DFT results

Within r²SCAN with independent particles and HSE06's gap, orthorhombic KLi11B2P2(PO4)4 (space group Imm2) is found to have a polarization anisotropy of the absorption onset of 0.32 eV, an electronic contribution to the relative permittivity at the independent-particle level of 3.55, a photovoltaic efficiency limit for an absorber thickness of 500 nm of 27.5 % and an α(589 nm) of 7.77 per μm.
monoclinic K3Na3Sc2In4O12 (space group C2/m) was studied in r²SCAN, where its enthalpy of formation equals -2.23 eV per atom.